{"formula": "Mo(NMe2)4 adsorbed on amorphous SiO2 with 4.1 OH per nm²", "case": "molecular adsorbate, areal density 0.69 nm⁻²", "xc": "ωB97M-V//r2SCAN+rVV10", "remark": "the same calculation in r2SCAN+rVV10 missed its lab check; one small patch, and a learned potential made the glass; the surface is metastable, as it has a lower form; at best metastable, as a reacted form is lower in r2SCAN+rVV10", "binding energy to the surface (negative if bound) [eV]": -1.30}
{"formula": "atomic H adsorbed on Si(100)-(2×1), with one Cl on each dimer atom", "case": "coverage 0.85 per nm²", "xc": "RPBE-D3//r2SCAN+rVV10", "remark": "not checked against measurements; a bond of the surface opens", "binding energy to the surface (negative if bound) [eV]": -1.24, "Ead referenced to 0.5 H2 [eV]": 1.05}
{"formula": "GaEt3 adsorbed on bare cubic TaN(100), distorted", "case": "molecular adsorbate, areal density 0.65 nm⁻²", "xc": "r2SCAN+rVV10", "remark": "this method missed its lab check; the thin slab distorts; the surface is metastable, as it has a lower form", "binding energy to the surface (negative if bound) [eV]": -1.96}
{"formula": "hydroxylated α-Al2O3(0001) (15.3 bridging OH per nm²) with adsorbed HfI4", "case": "molecular adsorbate, areal density 0.73 nm⁻²", "xc": "RPBE-D3//r2SCAN+rVV10", "remark": "not checked against measurements", "binding energy to the surface (negative if bound) [eV]": -2.45}